Calculated properties

| Formula | System | Functional | Remark | Bader charge on S at the site of attack [e] | Bader charge of the leaving sulfur [e] | q$_{Bader}$(O of the molecule) [e] | q$_{Bader}$(transferred H) [e] |
|---|---|---|---|---|---|---|---|
| amorphous GeS2 | reaction S-S + H2O → S-OH + H-S of one molecule with one S-S bond, at one 2.02 Å bond picked as typical, with the attacked S bonded to 1 S and 1 Ge, and the leaving S to 1 S and 1 Ge at an angle of 105° to the bond, in the product | r2SCAN+rVV10 | a learned potential made the glass | 0.24 | -0.30 | -1.15 | 0.00 |